Simulation summary

Compound, Space group, Method, Absorption of a small sphere in water (400 to 700 nm) [μm²/μm³], Absorption of a small sphere in water (700 to 1350 nm) [μm²/μm³]
MgPt2Zn2, P4/mbm, r²SCAN, 16, 6.3